Simulation summary

Compound & Space group & Case & Method & Result \\
\hline
Ca-Zn-Al-Ga compound Ca$_{3}$ZnAl$_{3}$Ga$_{2}$ & P$\bar{6}$2m & - & HSEsol & density of states within about 0.2 eV of the Fermi energy 0.314 states/eV per atom \\
CaCo2Si2 & I4/mmm & - & LDA & density of states within about 0.2 eV of the Fermi energy 0.417 states/eV per atom \\
Mg-Zr-Ga compound MgZrGa$_{6}$ & P4/mmm & - & r²SCAN+D3(BJ) & density of states within about 0.2 eV of the Fermi energy 0.325 states/eV per atom \\
Y$_{4}$VP$_{2}$Se & P2/m & - & r²SCAN+D3(BJ) & density of states within about 0.2 eV of the Fermi energy 0.440 states/eV per atom; spin polarization near the Fermi level 22.77 %; maximum atom-resolved spin moment 3.123 μ_B \\
barium antimonide (Ba$_{2}$Sb) & Fm$\bar{3}$m & - & r2SCAN & density of states within about 0.2 eV of the Fermi energy 0.679 states/eV per atom; average Fermi velocity 3.835 10⁵ m/s; isotropically averaged Drude plasma energy 2.486 eV; mean ρ$_{0}$ × λ over crystal directions 35.30 10⁻¹⁶ Ω m² \\
SrAgSn & P63/mmc & on the lattice of BaAgSn & SOGGA & density of states within about 0.2 eV of the Fermi energy 0.911 states/eV per atom \\
rock-salt BP & - & - & HSE06 & density of states within about 0.2 eV of the Fermi energy 0.326 states/eV per atom; average Fermi velocity 12.74 10⁵ m/s \\
strontium calcium silicide (SrCaSi$_{4}$) & I$\bar{4}$m2 & - & PBEsol & density of states within about 0.2 eV of the Fermi energy 0.280 states/eV per atom; isotropically averaged Drude plasma energy 3.844 eV; unscreened plasma energy in the basal plane 4.188 eV; ω$_{p}$ ∥ c 3.042 eV; mean ρ$_{0}$ × λ over crystal directions 22.70 10⁻¹⁶ Ω m²; ρλ perpendicular to the c-axis 19.83 10⁻¹⁶ Ω m² \\
titanium niobium boride (TiNb$_{3}$B$_{4}$) & Pmm2 & - & GAM & density of states within about 0.2 eV of the Fermi energy 0.241 states/eV per atom \\
Ta-Al-In compound Ta$_{2}$Al$_{3}$In & Fmmm & - & r2SCAN & density of states within about 0.2 eV of the Fermi energy 0.526 states/eV per atom \\
SrLaCuIn & F-43m & - & HSE06 & density of states within about 0.2 eV of the Fermi energy 0.655 states/eV per atom; average Fermi velocity 4.371 10⁵ m/s \\
Zr-Fe-Al compound Zr$_{2}$Fe$_{2}$Al & Immm & +1.5% axial strain in the [100] direction & HSE06 & density of states within about 0.2 eV of the Fermi energy 0.448 states/eV per atom; total energy per atom referenced to zero strain 1.732 meV atom⁻¹; applied uniaxial stress (σ > 0 for tension) 2.371 GPa \\
Ni-Ag-Ga-Al compound NiAgGaAl & F$\bar{4}$3m & constrained to the NiCuGaAl lattice & optB88-vdW & density of states within about 0.2 eV of the Fermi energy 0.225 states/eV per atom; average Fermi velocity 11.01 10⁵ m/s; maximum atom-resolved spin moment 0.000 μ_B \\
Pt-Al compound Pt$_{2}$Al & I4/mmm & - & BLYP & density of states within about 0.2 eV of the Fermi energy 0.374 states/eV per atom; average Fermi velocity 8.054 10⁵ m/s \\
SrCuSi & P63/mmc & - & LDA & density of states within about 0.2 eV of the Fermi energy 0.710 states/eV per atom \\
InAl3N2P2 & Cm & - & LDA & density of states within about 0.2 eV of the Fermi energy 0.059 states/eV per atom \\
Mg-Ir-Al compound Mg$_{2}$IrAl$_{3}$ & R$\bar{3}$m & - & LDA & density of states within about 0.2 eV of the Fermi energy 0.349 states/eV per atom \\
Ta$_{2}$NbCN$_{2}$ & Pm & - & AM05 & density of states within about 0.2 eV of the Fermi energy 0.223 states/eV per atom \\
Pt$_{2}$GeSi & Cm & constrained to the Sn$_{2}$GeSi lattice & WC & density of states within about 0.2 eV of the Fermi energy 0.424 states/eV per atom \\
HfZrGa & P4/nmm & - & BEEF-vdW & density of states within about 0.2 eV of the Fermi energy 0.946 states/eV per atom \\
MgLaPtGe2 & I-4m2 & - & OFR2 & density of states within about 0.2 eV of the Fermi energy 0.257 states/eV per atom \\
tantalum phosphide (TaP$_{2}$) & Immm & - & vdW-DF & density of states within about 0.2 eV of the Fermi energy 0.140 states/eV per atom \\
TiTaSi2 & Pmc21 & - & TPSS & density of states within about 0.2 eV of the Fermi energy 0.518 states/eV per atom \\
CuInPbTe$_{3}$Se & P1 & - & PBEsol & density of states within about 0.2 eV of the Fermi energy 0.288 states/eV per atom \\
ZrTaSi2 & P21/m & - & PBEsol & density of states within about 0.2 eV of the Fermi energy 0.442 states/eV per atom; Hill-averaged shear modulus G$_{H}$ 101.4 GPa; Hill-averaged Young's modulus 255.9 GPa; ν$_{VRH}$ 0.263; longitudinal sound velocity v$_{l}$ (polycrystalline) 6.085 km s⁻¹; shear sound speed (polycrystalline) 3.453 km s⁻¹ \\
W-Cu-Pt-Ni compound WCuPtNi & I$\bar{4}$m2 & - & r²SCAN+rVV10 & density of states within about 0.2 eV of the Fermi energy 0.707 states/eV per atom; average Fermi velocity 3.017 10⁵ m/s \\
Mn2Ge & P63/mmc & -0.5% biaxial strain in the (0001) plane & rev-vdW-DF2 & density of states within about 0.2 eV of the Fermi energy 0.966 states/eV per atom; spin polarization near the Fermi level -20.87 %; maximum atom-resolved spin moment 2.213 μ_B; total energy per atom referenced to zero strain 0.994 meV atom⁻¹; half-trace of the in-plane stress tensor (compression negative) -2.156 GPa \\
yttrium zirconium scandium phosphide (Y$_{2}$ZrScP$_{2}$) & Immm & (001) biaxial strain, ε = +1.6% & OFR2 & density of states within about 0.2 eV of the Fermi energy 1.137 states/eV per atom; total energy per atom referenced to zero strain 5.321 meV atom⁻¹; half-trace of the in-plane stress tensor (compression negative) 2.604 GPa \\
Ta-Cu compound Ta$_{4}$Cu$_{3}$ & P6/mmm & - & LAK & density of states within about 0.2 eV of the Fermi energy 0.696 states/eV per atom \\
iron aluminum silicide (Fe$_{2}$AlSi$_{2}$) & P$\bar{3}$m1 & - & r²SCAN+rVV10 & density of states within about 0.2 eV of the Fermi energy 0.849 states/eV per atom \\
beta-Ti$_{3}$Au & - & - & r²SCAN+D3(BJ)-ATM & density of states within about 0.2 eV of the Fermi energy 0.883 states/eV per atom \\
cobalt nickel boride (CoNiB$_{2}$) & Pmn2$_{1}$ & - & LDA & density of states within about 0.2 eV of the Fermi energy 0.455 states/eV per atom \\